When the (10-11) surface of Ba1 F6 V2 (P-31m) (14.3 Å thick) is calculated with hybrid DFT (HSE06) (remark: not the ground state), the mean distance to the closest neighbouring atom is 2.125 angstrom, the film thickness (nucleus to nucleus) is 13.21 angstrom and the shortest interatomic distance d_min is 2.019 angstrom.
We ran DFT (r2SCAN) on the (100) surface of Al2 Ca1 Cu2 (I4/mmm) (4.1 Å thick) and found that its mean distance to the closest neighbouring atom is 2.515 angstrom, its film thickness (nucleus to nucleus) is 3.027 angstrom and its shortest interatomic distance d_min is 2.417 angstrom.
We ran DFT (r2SCAN) on the (110) surface of V3 W5 (P4/mmm) (8.7 Å thick) and found that its mean distance to the closest neighbouring atom is 2.609 angstrom, its film thickness (nucleus to nucleus) is 6.514 angstrom and its shortest interatomic distance d_min is 2.588 angstrom.
We ran hybrid DFT (HSE06) on the (010) surface of MgLu2TiO6 (P21/c) (8.3 Å film) and found that its mean distance to the closest neighbouring atom is 1.974 angstrom, its film thickness (nucleus to nucleus) is 7.312 angstrom and its shortest interatomic distance d_min is 1.807 angstrom.
When a (10-10) slab of Pt3 Sr2 Zn6 (film thickness ~13 Å, plane indexed on the ordered lattice, Au replacing the outermost Pt atoms) is calculated with DFT-PBEsol, the mean distance to the closest neighbouring atom is 2.638 angstrom, the vertical height h between the lowest and highest atoms is 11.80 angstrom and the distance from a substituted site to the nearest host atom in the film is 2.528 angstrom.
When the (010) surface of As3 Pd2 Sr3 (Cmcm) (11.2 Å thick) is calculated with DFT (r2SCAN), the mean distance to the closest neighbouring atom is 2.755 angstrom, the film thickness (nucleus to nucleus) is 9.937 angstrom and the shortest interatomic distance d_min is 2.475 angstrom.
We ran DFT-PBEsol on the (100) surface of NdNi2Ge2 (I4/mmm) (8.1 Å film) and found that its mean distance to the closest neighbouring atom is 2.436 angstrom, its film thickness (nucleus to nucleus) is 6.471 angstrom and its shortest interatomic distance d_min is 2.297 angstrom.
We ran DFT (r2SCAN) on the (100) surface of Ge1 S2 Si1 Y4 (I-4m2) (14.1 Å thick) and found that its mean distance to the closest neighbouring atom is 2.812 angstrom, its film thickness (nucleus to nucleus) is 11.63 angstrom and its shortest interatomic distance d_min is 2.749 angstrom.
We ran DFT (r2SCAN) on the (010) surface of Al6 Cu2 Ru1 W1 (Amm2) (6.4 Å thick) and found that its mean distance to the closest neighbouring atom is 2.539 angstrom, its film thickness (nucleus to nucleus) is 4.941 angstrom and its shortest interatomic distance d_min is 2.411 angstrom.
We ran DFT (r2SCAN) on the (311) surface of B6 Ba1 (Pm-3m) (6.4 Å thick) and found that its mean distance to the closest neighbouring atom is 1.860 angstrom, its film thickness (nucleus to nucleus) is 5.468 angstrom and its shortest interatomic distance d_min is 1.590 angstrom.
We ran DFT (r2SCAN) on the (110) surface of In1 Ru4 Sc5 (P4/mmm) (6.8 Å thick) and found that its mean distance to the closest neighbouring atom is 2.726 angstrom, its film thickness (nucleus to nucleus) is 4.768 angstrom and its shortest interatomic distance d_min is 2.615 angstrom.
We ran r2SCAN+D3(BJ) on an ultrathin sheet of Hf3 Se8 Te2 Ti2 (Cm) (1 monolayer) and found that its mean distance to the closest neighbouring atom is 2.625 angstrom, its vertical height h between the lowest and highest atoms is 3.439 angstrom, its unit cell dimension a is 3.711 angstrom and its cell parameter along the b axis is 32.22 angstrom.